Computed values

- Pa2SrS6 (P-31m, no. 162): r2SCAN+rVV10 distance to the next valence band 0.00 eV
- AgRh2Sc4 (R-3m, no. 166): r²SCAN mean Bader basin volume (Sc) 12.1 Å³, mean Bader basin volume (Rh) 32.3 Å³, mean Bader basin volume (Ag) 22.8 Å³
- Ga4AgS7 (Pmn2_1, no. 31): r2SCAN+rVV10 energy above hull 133 meV/atom, cohesive energy 3.65 eV/atom, density 3.53 g/cm³
- RhFeCaAs2 (I-4m2, no. 119): r²SCAN electrons per atom (filled shells, Fe 3d) 6.8, band centre from the Fermi level (filled shells, Fe 3d) -2.71 eV, electrons per atom (filled shells, Rh 4d) 8.5, band centre from the Fermi level (filled shells, Rh 4d) -3.03 eV, electrons per atom (filled shells, As 4s) 1.7, band centre from the Fermi level (filled shells, As 4s) -12.10 eV
- SnLaOSe2 (P4/nmm, no. 129): r2SCAN+rVV10 unscreened plasma energy of free electrons 3.57 eV, least unscreened plasma energy over polarisations 0.22 eV, lowest plasmon 15.14 eV, interband onset 0.81 eV, sunlight absorbed by an opaque piece 65 %, daylight through a 10 nm film 62 %
- Al16Co7Sc6 (Fm-3m, no. 225): r²SCAN electrons per atom (filled shells, Sc 3d) 1.9, band centre from the Fermi level (filled shells, Sc 3d) -1.93 eV, electrons per atom (filled shells, Co 3d) 8.1, band centre from the Fermi level (filled shells, Co 3d) -1.74 eV, electrons per atom (filled shells, Al 3p) 2.4, band centre from the Fermi level (filled shells, Al 3p) -3.68 eV
- Mg14NiCrO16 (P4/mmm): r2SCAN+U calculated band gap 0.00 eV
- SnGa5Rh6 (Cmmm, no. 65): r²SCAN nearest neighbours (Rh–Ga) 2.59 Å, nearest neighbours (Rh–Sn) 2.69 Å
- alpha-krypton difluoride (I4/mmm, no. 139): r2SCAN+rVV10 electron density of states mass 2.7 m_e, effective density of conduction states at 300 K 1.1e+20 per cm³, hole mass 3.5 m_e, hole density of states mass 16 m_e, effective density of valence states at 300 K 1.6e+21 per cm³, distance to the next valence band 0.00 eV
- Y8NSe3S4 (R-3m, no. 166): r²SCAN unscreened plasma energy of free electrons 3.12 eV, least unscreened plasma energy over polarisations 3.04 eV, lowest plasmon 17.34 eV, plasmonic quality −ε1/ε2 at 633 nm 0.72, sunlight absorbed by an opaque piece 44 %, daylight through a 10 nm film 62 %
- RaN2 (C2/c): r²SCAN nearest neighbours (N–N) 1.24 Å, nearest neighbours (Ra–N) 2.75 Å
- Rb2ZrAt6 (Fm-3m): r2SCAN+rVV10 volume 45.5 Å³/atom
- TbPmK2O4 (P2/m, no. 10): r2SCAN shifted to the HSE06 gap refractive index at 589 nm (perpendicular to the ab plane) 1.79, refractive index at 589 nm (along b) 1.88, refractive index at 589 nm (along a) 1.88
- Nb3O7Cl (Pnma, no. 62): r²SCAN mean Bader charge (Nb) 2.87 e, mean Bader charge (O) -1.14 e, mean Bader charge (Cl) -0.67 e
- Sn3Rh4YLa2 (P-4m2, no. 115): r²SCAN calculated band gap 0.00 eV
- CoMn2TiO6 (R3): r2SCAN+U elastic constant (C15) 2.7 GPa